As measured, Ti2Ca3O7 (Cmc21) has a formation enthalpy of -3999.1 kJ/mol (298 K). With hybrid DFT (HSE06), we obtain for layered perovskite Ti2Ca3O7 a heat of formation of -3.23 eV per atom. Experimentally, Ce3S4 (I-43d) has a density of 5.675 g/cm³ (Th3P4 type) and a cohesive energy of 987.7 kcal/mol. Calculations on Ce3S4 (space group No. 220) with DFT (r2SCAN) yield a ρ of 5.57 g cm⁻³, a decomposition energy (negative if stable) of -2 meV per atom, an E_coh of 5.79 eV per atom and a DOS at the Fermi level of 0.93 per eV per atom. With HSE06, of the electrons alone, at long wavelengths, we obtain for Hf3GeO8 (space group No. 121) a birefringence of 0.065 and a real part of the refractive index of 2.067. Calculations on HfCr2 (space group P63/mmc) with DFT (r2SCAN) yield a rigidity modulus of 57 GPa and a Young's modulus (Y) of 147 GPa. Calculations on SbTe2Se6 (space group No. 162) with r2SCAN+rVV10, for the best-conducting or the mean polarisation yield an interband onset energy (interband ε₂ = 1, best-conducting or average polarisation) of 0.34 eV. Calculations on Mg2Hg2TeSe3 (space group C2) with HSEsol yield a calculated smallest direct gap of 1.50 eV, a calculated electronic band gap Eg with SOC included of 1.36 eV, a ρ of 5.93 g cm⁻³ and a decomposition energy (negative if stable) of 73 meV per atom. As measured, La3S4 (I-43d) has a formation enthalpy of -401 kcal/mol (298 K). With DFT (r2SCAN), we obtain for La3S4 (space group No. 220) a heat of formation of -2.47 eV per atom. With r2SCAN+rVV10, we obtain for HgAg5Ba2 (space group No. 63) a rigidity modulus of 17 GPa and a Young's modulus (Y) of 46 GPa. With DFT (r2SCAN), we obtain for Ga2RuY (space group No. 62) a net spin moment of 0.00 μB/atom. With DFT (r2SCAN), we obtain for CdCu2SiSeS3 (space group No. 31) a rigidity modulus of 29 GPa and a Young's modulus (Y) of 78 GPa. Calculations on Sc5Se5S (space group No. 12) with DFT (r2SCAN) yield an atomic volume of 21.3 Å³/atom. With r2SCAN+rVV10, we obtain for NbAs (space group No. 109) (remark: only rough, in a semimetal) an Ep,mid/Ep,max of the three principal plasma energies of 1. With optB86b-vdW, we obtain for Y3N2 (space group No. 166) a heat of formation of -1.51 eV per atom. With phonons alone in r2SCAN, at 300 K, we obtain for Al2ZrSi (space group No. 119) an electron λ_mfp (300 K, r2SCAN, any SOC correction applied) of 12.6 nm and a resistivity due to electron-phonon scattering at 300 K of 33.66 μΩ cm. Calculations on AlVO3 (space group R-3) (temperature: 300, mass of: V, mass: 27.0) with Boltzmann equation in the hybrid HSE06, with V's mass set to 27 (remark: without scattering by spins) yield a κL along b at 300 K (BTE, HSE06, one element's mass modified) of 25.25 W/m-K and a lattice thermal conductivity along the c axis at 300 K (BTE, HSE06) with the atomic mass of one element altered of 25.89 W/m-K. Calculations on Cd2MgO3 (space group No. 36) (temperature: 300) with hybrid DFT (HSE06) yield a lattice thermal conductivity along the c axis at 300 K (BTE, HSE06) of 13.22 W/m-K. With DFT (r2SCAN), we obtain for Mg2BaO3 (space group No. 36) a ρ of 4.29 g cm⁻³ and an E_coh of 5.14 eV per atom. With r2SCAN+rVV10, we obtain for Cd7MgSe8 (space group No. 216) a rigidity modulus of 15 GPa and a Young's modulus (Y) of 40 GPa. With phonons alone in r2SCAN, at 300 K, we obtain for Al7ZnSr2 (space group No. 115) an electron λ_mfp (300 K, r2SCAN, any SOC correction applied) of 14.0 nm and a resistivity due to electron-phonon scattering at 300 K of 18.33 μΩ cm. Calculations on Sc2GeTe4 (space group No. 166) with DFT (r2SCAN) yield a net spin moment of 0.00 μB/atom. Calculations on Mn3AgCl8 (space group No. 12) with hybrid DFT (HSE06) yield a calculated band-gap energy of 0.26 eV. With hybrid DFT (HSE06), we obtain for BeZn2MgO4 (space group No. 31) a calculated band-gap energy of 4.11 eV. Calculations on Zr3Y5N8 (space group No. 166) with DFT (r2SCAN) yield a line resistivity at 8 nm linewidth and 300 K (square cross-section, r2SCAN with any spin-orbit coupling correction) of 34.0 μΩ cm, a r2SCAN Drude scattering time τ of electrons at 300 K, including any SOC correction of 10.5 fs, a ρph(77 K) from Ziman's formula (r2SCAN, with any SOC correction) of 0.88 μΩ cm, a plasma frequency (r2SCAN, with any SOC correction) of 5.56 eV, a phonon-limited (1/ρ)(dρ/dT) at T = 300 K of 0.469 % per K and a resistivity along the most resistive direction divided by that along the least resistive (r²SCAN, any spin-orbit correction included) of 1.02. With r2SCANh, we obtain for GaInO2 (space group No. 166) a net spin moment of 0.00 μB/atom.